Computed values

Crystal	Symmetry	Method	Maximum magnetic moment on an individual atom [μB]	Saturation magnetic polarisation Js [T]	Modulus of the electron spin polarization P(EF) [%]
Hf3VMn8	No. 156	r2SCAN	3.18	0.00	0.00